Computed values

CsCoOsP₂ (I4̄m2)
functional: r²SCAN
occupation n_5p per Cs atom: 6.0
centroid of the occupied Cs 5p PDOS (E_F = 0): -9.49 eV
occupation n_3d per Co atom: 8.0
centroid of the occupied Co 3d PDOS (E_F = 0): -1.62 eV
occupation n_5d per Os atom: 7.2
centroid of the occupied Os 5d PDOS (E_F = 0): -3.29 eV

CaPd(CO3)2 (R-3)
functional: r²SCAN
occupation n_4d per Pd atom: 8.5
centre of gravity of the occupied Pd 4d states with respect to the top of the valence band: -1.94 eV
occupation n_2p per C atom: 1.4
centre of gravity of the occupied C 2p states with respect to the top of the valence band: -6.93 eV
occupation n_2p per O atom: 4.8
centre of gravity of the occupied O 2p states with respect to the top of the valence band: -4.14 eV

strontium dialuminate (Pmn2₁)
functional: r²SCAN
occupation n_3p per Al atom: 0.7
centre of gravity of the occupied Al 3p states with respect to the top of the valence band: -2.96 eV
occupation n_2p per O atom: 5.2
centre of gravity of the occupied O 2p states with respect to the top of the valence band: -1.98 eV

HfTaNiSi₂ (C2/m)
functional: r²SCAN
occupation n_5d per Hf atom: 3.3
centroid of the occupied Hf 5d PDOS (E_F = 0): -3.07 eV
occupation n_5d per Ta atom: 4.2
centroid of the occupied Ta 5d PDOS (E_F = 0): -2.56 eV
occupation n_3d per Ni atom: 8.9
centroid of the occupied Ni 3d PDOS (E_F = 0): -2.72 eV

ScPd₂Si₃ (C2/m)
functional: r²SCAN
occupation n_3d per Sc atom: 1.8
centroid of the occupied Sc 3d PDOS (E_F = 0): -1.91 eV
occupation n_4d per Pd atom: 9.2
centroid of the occupied Pd 4d PDOS (E_F = 0): -4.45 eV
occupation n_3p per Si atom: 2.9
centroid of the occupied Si 3p PDOS (E_F = 0): -3.82 eV

MgZnAl₁₄ (Amm2)
functional: r²SCAN
occupation n_3d per Zn atom: 9.9
centroid of the occupied Zn 3d PDOS (E_F = 0): -7.85 eV
occupation n_3p per Al atom: 2.1
centroid of the occupied Al 3p PDOS (E_F = 0): -4.43 eV

SnGe₄Te₅ (Immm)
functional: r²SCAN+rVV10
occupation n_5s per Te atom: 1.8
centroid of the occupied Te 5s PDOS (E_F = 0): -11.77 eV
occupation n_5p per Te atom: 4.2
centroid of the occupied Te 5p PDOS (E_F = 0): -3.40 eV

Sc₂Rh₃Pd₃ (Pmmm)
functional: r²SCAN
occupation n_3d per Sc atom: 1.8
centroid of the occupied Sc 3d PDOS (E_F = 0): -2.55 eV
occupation n_4d per Rh atom: 8.4
centroid of the occupied Rh 4d PDOS (E_F = 0): -2.27 eV
occupation n_4d per Pd atom: 9.2
centroid of the occupied Pd 4d PDOS (E_F = 0): -3.23 eV

Bi₂SbTe₃ (P3̄m1)
functional: r²SCAN+rVV10
occupation n_6s per Bi atom: 1.9
centroid of the occupied Bi 6s PDOS (E_F = 0): -11.07 eV
occupation n_6p per Bi atom: 2.9
centroid of the occupied Bi 6p PDOS (E_F = 0): -3.22 eV
occupation n_5s per Sb atom: 1.9
centroid of the occupied Sb 5s PDOS (E_F = 0): -9.36 eV

RbTlGeSe2S (C2/m)
functional: r²SCAN+rVV10
occupation n_4p per Rb atom: 6.0
centre of gravity of the occupied Rb 4p states with respect to the top of the valence band: -10.51 eV
occupation n_6s per Tl atom: 1.9
centre of gravity of the occupied Tl 6s states with respect to the top of the valence band: -4.12 eV
occupation n_6p per Tl atom: 1.0
occupation n_4s per Ge atom: 1.2

CuGa₆Sb₇Te₈Cl₂₄ (P1̄)
functional: r²SCAN+rVV10
occupation n_3p per Cl atom: 5.4
centre of gravity of the occupied Cl 3p states with respect to the top of the valence band: -3.20 eV

KB₅O₇(OH)₂ (P2₁/c)
functional: r²SCAN
occupation n_3p per K atom: 6.0
centre of gravity of the occupied K 3p states with respect to the top of the valence band: -10.57 eV
occupation n_1s per H atom: 0.4
centre of gravity of the occupied H 1s states with respect to the top of the valence band: -6.54 eV
occupation n_2p per B atom: 1.1
centre of gravity of the occupied B 2p states with respect to the top of the valence band: -4.66 eV

Tl₂InCrBr₆ (P2₁/c)
functional: r²SCAN+U+rVV10
occupation n_6s per Tl atom: 2.0
centre of gravity of the occupied Tl 6s states with respect to the top of the valence band: -4.41 eV
occupation n_6p per Tl atom: 0.8
occupation n_5s per In atom: 1.8
centre of gravity of the occupied In 5s states with respect to the top of the valence band: -2.81 eV
occupation n_5p per In atom: 1.0

Cu₂AuGeS₄ (I4̄2m)
functional: r²SCAN
occupation n_3d per Cu atom: 9.7
centroid of the occupied Cu 3d PDOS (E_F = 0): -2.13 eV
occupation n_5d per Au atom: 9.6
centroid of the occupied Au 5d PDOS (E_F = 0): -3.55 eV
occupation n_4s per Ge atom: 1.3
centroid of the occupied Ge 4s PDOS (E_F = 0): -10.56 eV

P₂I₂O₉ (Cc)
functional: r²SCAN
occupation n_3p per P atom: 1.0
centre of gravity of the occupied P 3p states with respect to the top of the valence band: -6.03 eV
occupation n_5p per I atom: 2.7
centre of gravity of the occupied I 5p states with respect to the top of the valence band: -4.81 eV
occupation n_2p per O atom: 4.9
centre of gravity of the occupied O 2p states with respect to the top of the valence band: -3.69 eV

Hf₂RuPdSb₂ (I4̄2d)
functional: r²SCAN
occupation n_5s per Sb atom: 1.5
centre of gravity of the occupied Sb 5s states with respect to the top of the valence band: -10.14 eV
occupation n_5p per Sb atom: 3.6
centre of gravity of the occupied Sb 5p states with respect to the top of the valence band: -3.54 eV

RuRh₂Ga₄ (I4/mmm)
functional: r²SCAN
occupation n_4p per Ga atom: 2.0
centroid of the occupied Ga 4p PDOS (E_F = 0): -4.42 eV

Sc₃AuGa₃ (Imm2)
functional: r²SCAN
occupation n_3d per Sc atom: 1.8
centroid of the occupied Sc 3d PDOS (E_F = 0): -1.74 eV
occupation n_5d per Au atom: 9.5
centroid of the occupied Au 5d PDOS (E_F = 0): -5.40 eV
occupation n_4s per Ga atom: 1.2
centroid of the occupied Ga 4s PDOS (E_F = 0): -6.78 eV

La4Co3O10 (P21/c)
functional: r²SCAN+U
occupation n_2p per O atom: 4.9
centroid of the occupied O 2p PDOS (E_F = 0): -3.35 eV

LaPd2Sn2 (C2/m)
functional: r²SCAN
occupation n_5d per La atom: 2.0
centroid of the occupied La 5d PDOS (E_F = 0): -2.11 eV
occupation n_4f per La atom: 0.1
centroid of the occupied La 4f PDOS (E_F = 0): -1.78 eV
occupation n_4d per Pd atom: 9.3
centroid of the occupied Pd 4d PDOS (E_F = 0): -3.21 eV

Th₂AlSi₂ (Immm)
functional: r²SCAN
occupation n_6d per Th atom: 2.9
centroid of the occupied Th 6d PDOS (E_F = 0): -2.48 eV
occupation n_5f per Th atom: 0.5
centroid of the occupied Th 5f PDOS (E_F = 0): -1.70 eV
occupation n_3p per Al atom: 2.0
centroid of the occupied Al 3p PDOS (E_F = 0): -3.30 eV

La₂AgO (Cmcm)
functional: r²SCAN
occupation n_5d per La atom: 1.9
centroid of the occupied La 5d PDOS (E_F = 0): -2.07 eV
occupation n_4f per La atom: 0.2
centroid of the occupied La 4f PDOS (E_F = 0): -2.21 eV
occupation n_4d per Ag atom: 9.7
centroid of the occupied Ag 4d PDOS (E_F = 0): -5.10 eV

UNpFeIr (F-43m)
functional: r²SCAN
occupation n_5f per Np atom: 4.2
centroid of the occupied Np 5f PDOS (E_F = 0): -1.17 eV
occupation n_3d per Fe atom: 6.5
centroid of the occupied Fe 3d PDOS (E_F = 0): -2.73 eV
occupation n_5d per Ir atom: 7.6
centroid of the occupied Ir 5d PDOS (E_F = 0): -3.48 eV

Rb3PuO4(OH)2·H2O (P21/c)
functional: r²SCAN+U
occupation n_2p per O atom: 4.7
centre of gravity of the occupied O 2p states with respect to the top of the valence band: -2.13 eV
occupation n_1s per H atom: 0.3
centre of gravity of the occupied H 1s states with respect to the top of the valence band: -5.80 eV